First-principles data

crystal & space group & system & functional & remark & result & observed \\
\hline
trigonal AlMoN$_{2}$ & P$\bar{3}$m1, no. 164 & pressure: 1.5 GPa & DFT (PBEsol) & - & volume change -0.474 % & - \\
SnSiO4 & P2 & - & DFT (PBEsol) & - & unit-cell parameter a 5.752 Å; b-axis lattice constant 4.985 Å; lattice parameter c 9.319 Å; density 3.931 g/cm^3; mean NN distance 1.716 Å; β angle of the conventional unit cell 91.77 deg & - \\
rutile (TiO$_{2}$) & - & pressure: 7.5 GPa & DFT (PBE) & doubtful & static k value 297 & TiO2 (rutile, P42/mnm) at ambient pressure: static permittivity = 85 (ceramic) \\
GaAl3O6 & R3 & +2% uniaxial strain along [11-20] & DFT (PBEsol) & - & E$_{strained}$ − E$_{unstrained}$ 3.831 meV atom⁻¹; uniaxial stress (+ tensile, − compressive) 7.197 GPa & - \\